DFT results

Cu<sub>2</sub>AlBS<sub>4</sub> (space group I-4), +1.6% biaxial strain in the (001) plane / r2SCAN meta-GGA / wavenumber of the lowest-lying optical phonon at the Brillouin zone centre (negative if imaginary): 86.11 cm-1
Nb<sub>2</sub>Pd (space group I4/mcm), -2.4% biaxial strain in the (001) plane, other dimensions held / MACE-MPA-0 (machine-learned potential) / wavenumber of the lowest-lying optical phonon at the Brillouin zone centre (negative if imaginary): 88.64 cm-1